First-principles data

Crystal; Symmetry; System; Method; Remark; EA [eV]
Hg4MgSeTe4(100) surface; Imm2, #44; slab thickness = 9.1 Å; PBEsol; -; 4.27
BiTeCl; P63mc, #186; 2D sheet, 1 ML; HSE06@PBE; doubtful; 3.82
Rb2TeO2F4(101) surface; I4/m, #87; slab thickness = 15.3 Å; PBEsol; -; 3.13
CsClF6(11-20) surface; R-3m, #166; slab thickness = 14.3 Å; PBEsol+D3; -; 4.61
Al2Ga3As3Sb2(010) surface; Cm, #8; slab thickness = 8.3 Å; r2SCAN; -; 4.00
PtBa6S5(010) surface; C2/m, #12; slab thickness = 13.4 Å; PBEsol; -; 2.13
GaAgP2S6; C2, #5; 2D sheet, 2 ML; rVV10; -; 5.01
CoS2O6F2; P-3, #147; 2D sheet, 2 ML; HSE06; -; 3.28
Ga3B2P3Sb2(11-20) surface; R3m, #160; slab thickness = 7.5 Å; r2SCAN; -; 4.21
AgBO2; C2/c; (001) surface, 5.7 Å film; PBEsol; -; 4.07
KCl2(010) surface; C2/m, #12; slab thickness = 10.8 Å; HSE12; -; 2.87
K2Po(111) surface; Fm-3m, #225; slab thickness = 19.1 Å; PBEsol; -; 1.90
trirutile-type NiSb2O6(100) surface; -; slab thickness = 4.7 Å; HISS; -; 5.82
ZnSnSeTe; P63mc, #186; 2D sheet, 2 ML; optB86b-vdW+U; doubtful; 5.50
InCuY4(010) surface; P21/m, #11; slab thickness = 3.5 Å; r2SCAN+SOC; -; 2.75
HgCdS2(11-20) surface; P3m1, #156; slab thickness = 6.2 Å; r2SCAN; -; 4.07